Formula & Case & Theory & Remark & Oxygen-17 quadrupolar coupling C_Q [MHz] \\
\hline
low-density non-crystalline InGaZnO4 (mass density 5.24 g/cm³) & O atom (bonded to 2 Ga and 1 Zn; 2.99 Å from the defect) at an O vacancy (charge +2; the missing O was bonded to 1 In, 1 Ga and 1 Zn; nearest metals Zn at 2.2 Å, Ga at 3.0 Å, Zn at 3.4 Å, In at 3.4 Å and Zn at 3.4 Å) & HSE06 on r²SCAN geometries & such values missed their lab check; a learned potential made the glass; the structure isn't a minimum in HSE06; includes a lasting rearrangement of the glass & 6.50 \\
amorphous phase of In-Ga-Zn-O with 4:2:3 cation stoichiometry & O atom (bonded to 1 In, 1 Ga and 2 Zn; 3.14 Å from the defect) at an O vacancy (charge 0; the missing O was bonded to 2 In and 2 Ga; nearest metals Ga at 1.5 Å, Ga at 1.9 Å, In at 2.4 Å, In at 2.5 Å and Zn at 3.5 Å) & LAK on r²SCAN geometries & such values missed their lab check; a learned potential made the glass; it may ionize in a larger cell & 3.81 \\